{"formula": "rhombohedral YTlTe2", "sg": "R-3m, no. 166", "xc": "r2SCAN+rVV10", "ω_max [cm^-1]": 195, "highest longitudinal-optic mode frequency at the Brillouin zone centre [cm^-1]": 195, "mean vibrational frequency [cm^-1]": 90, "first-moment Debye temperature [K]": 172, "width of the largest phonon bandgap [cm^-1]": 0, "ZPE [meV/atom]": 16.7}
{"formula": "LiNb3O8", "sg": "C2/c", "xc": "r²SCAN", "ω_max [cm^-1]": 905, "highest longitudinal-optic mode frequency at the Brillouin zone centre [cm^-1]": 897, "mean vibrational frequency [cm^-1]": 376, "first-moment Debye temperature [K]": 722, "width of the largest phonon bandgap [cm^-1]": 73, "ZPE [meV/atom]": 70.0}
{"formula": "cubic BiRhHf", "sg": "F-43m, no. 216", "xc": "r²SCAN", "ω_max [cm^-1]": 214, "highest longitudinal-optic mode frequency at the Brillouin zone centre [cm^-1]": 213, "mean vibrational frequency [cm^-1]": 133, "first-moment Debye temperature [K]": 255, "width of the largest phonon bandgap [cm^-1]": 6, "ZPE [meV/atom]": 24.7}
{"formula": "In4Se3S2", "sg": "C2/m", "xc": "r2SCAN+rVV10", "ω_max [cm^-1]": 265, "mean vibrational frequency [cm^-1]": 132, "first-moment Debye temperature [K]": 254, "width of the largest phonon bandgap [cm^-1]": 25, "ZPE [meV/atom]": 24.6, "specific heat at constant volume at 298 K [J/(g K)]": 0.284}